Calculated properties

* YHfIn6 (P4/mmm, No. 123): DFT (r2SCAN) volume 23.3 Å³/atom
* HgSb2Se2Cl2 (C2/m, No. 12): r2SCAN+rVV10 volume 27.9 Å³/atom
* SrBi5 (Cmmm, No. 65): r2SCAN+rVV10 volume 31.8 Å³/atom
* La7YCo3 (P3m1, No. 156): DFT (r2SCAN) volume 31.8 Å³/atom
* α-rubidium telluride (Pnma, No. 62): r2SCAN+rVV10 volume 45.0 Å³/atom
* RuRhGa2 (Fm-3m, No. 225): DFT (r2SCAN) volume 13.4 Å³/atom
* WFeNiIr (I-4m2, No. 119): DFT (r2SCAN) volume 13.1 Å³/atom
* CaPtSb (Pnma): DFT (r2SCAN) volume 22.3 Å³/atom
* Hf4AlP (I422, No. 97): DFT (r2SCAN) volume 18.8 Å³/atom
* Rb3BiPu2Te6 (C2/m): r2SCAN+rVV10 volume 38.6 Å³/atom
* CaGa2O(BO3)2 (R32, No. 155): DFT (r2SCAN) volume 13.7 Å³/atom
* C15H9NO2 (P-1): r2SCAN+rVV10 volume 9.4 Å³/atom
* Ti8MnCu3 (P4/mmm, No. 123): DFT (r2SCAN) volume 15.5 Å³/atom
* Mg2Ag2Ga (Cmc21): DFT (r2SCAN) volume 18.2 Å³/atom
* PtSnTe (P213, No. 198): DFT (r2SCAN) volume 23.4 Å³/atom
* CaCoTa2N4 (Cmcm): DFT (r2SCAN) volume 11.1 Å³/atom
* InCr(BF4)2 (C2/m, No. 12): r2SCAN+U volume 14.8 Å³/atom
* KTlSnF6 (P-31c, No. 163): DFT (r2SCAN) volume 19.3 Å³/atom
* La10Bi8O27 (P1, No. 1): DFT (r2SCAN) volume 18.2 Å³/atom
* Ca3Pd5Zn2 (P4/mbm): DFT (r2SCAN) volume 18.9 Å³/atom
* Sr4NiSn8 (Pmm2): DFT (r2SCAN) volume 29.6 Å³/atom
* Hf2Ti3Sb2 (C2/m): DFT (r2SCAN) volume 20.3 Å³/atom
* BaMg4Ag4 (I4/m): DFT (r2SCAN) volume 25.0 Å³/atom
* BaSrDyNbO6 (P-1, No. 2): DFT (r2SCAN) volume 14.6 Å³/atom